Calculated properties

Crystal; Symmetry; Case; Theory; Remark; Result
CuZn; Pm-3m; (100) surface, 17.5 Å slab, relaxed in the 1×1 cell, cut between atomic planes 1.46 Å apart, with Zn outermost on one side and Cu on the other, on the side cut with Cu outermost, for the Zn atom 1.34 Å below the outermost atom; DFT-r2SCAN; -; "z − z_bulk (z along the outward surface normal) 0.02 Å; lateral displacement relative to the bulk-terminated position 0.00 Å; Bader charge 0.18 e; minimum Zn-Cu distance 2.459 Å"
amorphous indium gallium zinc oxide with an atomic ratio of In:Ga:Zn = 3:2:1; -; "O atom (neighbours Ga at 1.91 Å (which has 5 O), In at 2.06 Å (6 O), In at 2.18 Å (6 O), In at 2.32 Å (6 O); 2.36 Å from the defect) at an O vacancy (charge +2; the missing O was bonded to 3 In and 1 Zn; nearest metals In at 2.3 Å, In at 2.3 Å, Zn at 2.5 Å, In at 2.5 Å and Ga at 3.4 Å)"; LAK on r2SCAN geometries; "such values missed their lab check; a learned potential made the glass; includes a lasting rearrangement of the glass"; "nuclear quadrupole coupling constant C_Q of ¹⁷O 1.37 MHz; asymmetry ηQ of the quadrupole coupling tensor 0.25"
indium gallium oxide (amorphous, 1 In per 1 Ga); -; "O atom (bonded to 2 In and 2 Ga; 2.97 Å from the defect) at interstitial H (charge +1; as a hydroxyl; nearest metals Ga at 2.4 Å, Ga at 2.5 Å, In at 2.6 Å, In at 2.6 Å and In at 2.7 Å)"; LAK on r2SCAN geometries; "such values missed their lab check; a learned potential made the glass"; nuclear quadrupole coupling constant C_Q of ¹⁷O -2.32 MHz
the gas-phase oxidative addition Rh(CH2CHCH2)(CO) + HF → RhH(CH2CHCH2)F(CO); -; -; transition-state theory with Eckart tunneling on ωB97M-V//ωB97X-D3(BJ); "this method missed its lab check on rates; may be far slower at low pressure"; "common logarithm of the limiting high-pressure reaction probability per collision at 100 °C -9.3; common logarithm of the limiting high-pressure reaction probability per collision at 200 °C -8.2; common logarithm of the limiting high-pressure reaction probability per collision at 300 °C -7.4; common logarithm of the limiting high-pressure reaction probability per collision at 400 °C -6.9"
a-Sn-Zn-O (Sn:Zn = 1:2) containing an H_i defect; -; 154-atom supercell, sample 3; HISS; "a learned potential made the glass; the activation energy is too high, to judge by measurements on In-Ga-Zn oxides"; long-range Em from the lowest-energy site in the +1 charge state 1.48 eV
amorphous HfO2 with a surface OH density of 6.7 nm⁻²; -; "Hf atom (in C7H12HfNO; bonded to N, O and 5 C, and to 2 O of the surface) of the adsorbed product of the step O-Hf(C5H5)(NMe2)2* + H2O → O-Hf(C5H5)(NMe2)(OH)* + HNMe2 (earlier: HfCp(NMe2)3 binds at O-H and loses NMe2 as HNMe2), adsorbed at a surface density of 0.84 × 10¹⁴ per cm²"; HSE06 ΔSCF on r2SCAN+rVV10 geometries; "not checked against measurements; one small patch, and a learned potential made the glass; the product may have lower forms; less sure for a transition metal in a compound"; shift in Hf 4f7/2 binding energy from that of Hf bound to 3 N and 5 C in tris(dimethylamido)cyclopentadienylhafnium vapour -0.02 eV
beta-silicon nitride; No. 176; phosphorus–phosphorus complex (P_Si–P_Si), total magnetization (μB): 1 for q = +1, 0 for q = 0, metastable minimum for q = 0; DFT-r2SCAN; one charge is never the lowest (negative U); "ΔQ (+1/0) 2.64 amu^½ Å; max. atomic displacement, +1/0 0.54 Å"
bare GaN(10-10); -; "N atom (in H7NSi3; bonded to 3 Si) of reacted trisilylamine (split into H7NSi3 (on N) and 2 × H (on Ga)), coverage 1.01 per nm²"; PBEsol ΔSCF on r2SCAN+rVV10 geometries; "its lab check passed, but had no case like this; other products may be lower"; "EB(N 1s) (adsorbate-free surface E_vac = 0, calibrated to one experimental line) 403.31 eV; N 1s BE shift from the substrate signal 1.23 eV"